MnAu3, slab cut parallel to the (100) plane, ~8 Å thick / HSE06 / magnetization M: 1.2 μ_B/atom
Mn4FeAl5 (P4/mmm), (110) face, film thickness 7.9 Å / r2SCAN / magnetization M: 1.4 μ_B/atom
La2Mn2Rh3B4 (Fmmm) / BEEF-vdW / magnetization M: 0.3 μ_B/atom
plutonium monoantimonide (Fm-3m), (001) face, film thickness 15.3 Å / optB86b-vdW / magnetization M: 2.5 μ_B/atom
CrIrNi, slab cut parallel to the (010) plane, about 8 Å thick, orientation given in the ordered crystal's axes, with manganese in place of the outermost chromium / PBEsol (remark: doubtful) / magnetization M: 0.3 μ_B/atom
Cr3Pt2Au3 (Cmmm) / r²SCAN+rVV10 (remark: not the ground state) / magnetization M: 1.6 μ_B/atom
Fe3Sn, (10-10) film, about 9 Å thick, with Ga for the outermost Sn / PBEsol / magnetization M: 1.6 μ_B/atom
AgLiMnAsTe4 (I-4) / TM / magnetization M: 0.5 μ_B/atom